Computed values

1. gaseous SiMe2(iPr), name: isopropyldimethylsilicon: binary-encounter-Bethe (BEB) theory on Hartree-Fock orbitals with an ωB97M-V threshold (remark: not checked against measurements) total ionisation cross section σ_ion for 50 eV electrons 16.8 Å², total ionisation cross section σ_ion for 70 eV electrons 17.6 Å², total ionisation cross section σ_ion for 100 eV electrons 16.9 Å², total ionisation cross section σ_ion for 200 eV electrons 13.1 Å², total ionisation cross section σ_ion for 500 eV electrons 7.53 Å², total ionisation cross section σ_ion for 1000 eV electrons 4.53 Å²